Computed values

With r2SCAN, we obtain for Pb2TeSe (P4/mmm, No. 123) a formation energy referenced to the Fm-3m phases of PbTe and PbSe of 34.91 meV per atom.

With PBE, we obtain for Pb4Te3Se (Pm-3m, No. 221) (remark: doubtful: the cell and its end members may not have kept one structure) a formation energy referenced to the Fm-3m phases of PbTe and PbSe of 22.14 meV per atom.

With r2SCAN, we obtain for Pb4TeSe3 (Pm-3m) a formation energy referenced to the Fm-3m phases of PbTe and PbSe of 28.08 meV per atom.